Calculated properties

## amorphous SiO$_2$ surface with an OH density of 4.1 nm⁻², WCl5 adsorbed on a full inhibitor layer of (dimethylamino)trimethylsilane (bound by SiMe3(NMe2) + H* → SiC3H9* + C2H7N; 2.8 per nm²), less one molecule per cell,, 1.45 nm² cell
transition-state theory on r2SCAN+rVV10 results
remark: not checked against measurements; one patch of a glass that a learned potential made; the slab has a lower form; with estimated vibrations
Arrhenius activation energy E$_a$,des for desorption of the intact molecule, T = 400 °C: 0.79 eV
log10 of the pre-exponential factor for molecular desorption in s⁻¹ at 400 °C: 17.3
log10 of the molecular desorption rate constant in s⁻¹ at 250 °C: 9.6
log10 of the molecular desorption rate constant in s⁻¹ at 400 °C: 11.4
log10 of the molecular desorption rate constant in s⁻¹ at 550 °C: 12.4

## a-Si$_3$N$_4$ with 4.3 NH$_2$/nm² and 4.3 NH/nm², MoOF4 adsorbed on a full inhibitor layer of acetylacetone (enol) (bound by Hacac + NH2* → C5H7O2* + NH3; 3.4 per nm²), 1.16 nm² cell
transition-state theory on rev-vdW-DF2//r2SCAN+rVV10 results
remark: not checked against measurements; one patch of a glass that a learned potential made; the slab has a lower form; with estimated vibrations
Arrhenius activation energy E$_a$,des for desorption of the intact molecule, T = 400 °C: 1.02 eV
log10 of the molecular desorption rate constant in s⁻¹ at 250 °C: 6.1
log10 of the molecular desorption rate constant in s⁻¹ at 400 °C: 8.3
log10 of the molecular desorption rate constant in s⁻¹ at 550 °C: 9.6